DFT results

Q: What does r2SCAN+rVV10 give for a Ni_Ag center in 2H-Ag (1-in-36 replacement) (remark: doubtful)?
A: The substitution energy is 1.01 eV.

Q: What does SOGGA give for a Fe_Mo center (next to 7 Mo, 6 Nb and 1 V) in NbVMo3 in C2/c (1-in-18 replacement)?
A: The density of states within about 0.4 eV of the Fermi level is 0.652 states/eV per atom.

Task: estimate the hybrid DFT (HSE06) result for the (0001) surface of Fe2Al in P-3m1 (thickness t = 10.2 Å).
Answer: net magnetic moment 1.78 μB per atom

Q: What does DFT (r2SCAN) give for an In_Mg center (10-fold site) in Mg4PtSn in R-3m (doped with 6.25% indium) (remark: doubtful: the k-mesh, or the interpolation on it, may be too coarse)?
A: The density of states within about 0.4 eV of the Fermi level is 0.347 states/eV per atom.

Task: estimate the sX-LDA result for ordered MgAl0.5In1.5Te4 in C2.
Answer: mean electron effective mass 0.16 electron masses

Q: What does r2SCAN+D3(BJ)-ATM give for Pt8LiCu23 in P4/mmm?
A: The density of states within about 0.4 eV of the Fermi level is 0.440 states/eV per atom.

Task: estimate the rVV10 result for Bi substituting for As (next to 4 Ga) in Ga4BAs5 in I-4 (1 in 15) (remark: doubtful: it includes the strain energy of another functional's geometry).
Answer: substitution energy 1.32 eV

Task: estimate the HSEsol+SOC result for a Pb_Ge center (site 2 of 2) in ordered Sn0.5Ge0.5Te in Pm (1-in-8 replacement).
Answer: calculated widest gap near the Fermi level 0.456 eV and calculated gap between filled and empty levels 0.456 eV

Task: estimate the vdW-DF3-opt2 result for a B_Si center (site 2 of 5) in ordered Sn0.2Si0.8 in Cm (1-in-24 replacement) (remark: doubtful: it includes the strain energy of another functional's geometry).
Answer: substitution energy 0.54 eV

Q: What does PBEsol+DMFT give for Fe3Ni2 in Pmna?
A: The largest lasting moment of a d shell in the paramagnet is 2.136 μB and the largest instantaneous moment of a d shell is 2.539 μB.

Task: estimate the HISS result for ScRhPt2 in C2/m.
Answer: density of states within about 0.4 eV of the Fermi level 0.536 states/eV per atom

Q: What does DFT (r2SCAN) give for a vanadium dopant on a Cu site in theta-Al2Cu in I4/mcm (doped with 25% vanadium)?
A: The lattice constant a is 6.024 Å, the lattice constant c is 4.917 Å, the mean distance from the doped site to its 10 nearest neighbours is 2.571 Å and the change in volume per atom is 3.265 %.

Q: What does DFT (r2SCAN) give for a Ni_Li center in Li2CuAsS4 in I-42m (1-in-8 replacement)?
A: The lattice constant a is 5.261 Å, the lattice constant c is 10.99 Å, the mean distance from the doped site to its 4 nearest neighbours is 2.229 Å and the change in volume per atom is -1.066 %.

Q: What does HISS give for the (110) surface of Rb2TeO2F4 in C2/m (thickness t = 20.7 Å)?
A: The calculated smallest direct gap is 6.230 eV.

Task: estimate the r2SCAN+D3(BJ) result for a 2D sheet of PdP2S6 in C2 (3L).
Answer: electron affinity 5.62 eV

Q: What does DFT (r2SCAN) give for the (101) surface of ThAsS in P4/nmm (10.7 Å film)?
A: The calculated band gap is 0.00 eV.

Task: estimate the SevenNet-0 (machine-learned potential) result for YScSe2O6F2 in Pm.
Answer: transverse speed of sound in a polycrystal 2.484 km/s and elastic Debye temperature 329.7 K

Q: What does HISS give for the (010) surface of Ba2TiS3Se in Immm (thickness t = 7.3 Å)?
A: The calculated band gap is 1.11 eV.

Q: What does DD-PBE0 give for Br substituting for I in SbSI in C2/m (1 in 12)?
A: The calculated widest gap near the Fermi level is 1.955 eV and the calculated gap between filled and empty levels is 1.955 eV.
As measured, undoped SbSI (phase not stated) has a band gap of 1.84 eV (indirect, microrods).

Q: What does DFT-PBEsol give for the (010) surface of SrAgBi in Pnma (thickness t = 9.9 Å)?
A: The work function is 3.52 eV.

Q: What does HSE12s+SOC give for the (110) surface of YScRuAg in P4mm (7.0 Å film)?
A: The density of states within about 0.2 eV of the Fermi level is 0.651 states/eV per atom.

Task: estimate the hybrid DFT (HSE06) result for the (100) surface of Zr4TiIn3 in I4/mmm (thickness t = 8.7 Å).
Answer: density of states within about 0.2 eV of the Fermi level 0.773 states/eV per atom

Q: What does DFT (r2SCAN) give for Ba3Ga4Si2 in C2/m?
A: The formation energy is -0.58 eV per atom.

Q: What does DFT-PBEsol give for MgHf5Ir6 in Immm (remark: without LO-TO splitting)?
A: The highest zone-center phonon frequency is 311 cm⁻¹.